1. monoclinic LiYO₂: r2SCAN electronic permittivity 3.46, ionic permittivity 8.65, refractive index 1.86, birefringence 0.031, reflectance below the gap 0.090, electronic polarisability 5.57 Å³ per formula unit
2. TlErTe₂ (R3̄m): r2SCAN and r2SCAN+rVV10 electronic permittivity 8.97, ionic permittivity 11.4, refractive index 3.00, birefringence 0.107, reflectance below the gap 0.249, electronic polarisability 23.2 Å³ per formula unit
3. SmTiO3Cl (C2/m): HSE06 electronic permittivity 4.03, refractive index 2.01, birefringence 0.090, reflectance below the gap 0.112, electronic polarisability 11.2 Å³ per formula unit
4. LaMgMnSnO₆ (Pc): r2SCAN+U and HSE06 electronic permittivity 4.35, ionic permittivity 13.9, refractive index 2.09, birefringence 0.117, reflectance below the gap 0.124, electronic polarisability 15.1 Å³ per formula unit
5. Cd₃BeS₄ (P4̄3m): HSE06 electronic permittivity 5.19, refractive index 2.28, birefringence 0.000, reflectance below the gap 0.152, electronic polarisability 24.6 Å³ per formula unit
6. VO₂(M2): HSE06 electronic permittivity 7.36, refractive index 2.71, birefringence 0.148, reflectance below the gap 0.213, electronic polarisability 4.81 Å³ per formula unit; vs experiment: VO2 (P21/c): electronic permittivity 9.7, refractive index 2.51 (at 630 nm)
7. CdSiN₂ (Pna2₁): r2SCAN electronic permittivity 5.25, ionic permittivity 5.46, refractive index 2.29, birefringence 0.084, reflectance below the gap 0.154, electronic polarisability 6.64 Å³ per formula unit
8. Cu(BF₄)F (C2/c): r2SCAN and HSE06 electronic permittivity 1.96, ionic permittivity 2.10, refractive index 1.40, birefringence 0.070, reflectance below the gap 0.028, electronic polarisability 4.95 Å³ per formula unit